formula & space group & method & result \\
\hline
Al6P5N & P31m, trigonal & PET-OMat-S (machine-learned potential) & volume 19 Å³ per atom \\
Ga2BP3 & P3m1, trigonal & GGA-PBEsol & elastic constant C13 48.30 GPa; elastic constant C33 239.7 GPa; elastic constant C44 59.42 GPa; Poisson's ratio (Hill average) 0.233; Vickers hardness (empirical estimate) 9.858 GPa; longitudinal speed of sound in a polycrystal 6.910 km/s \\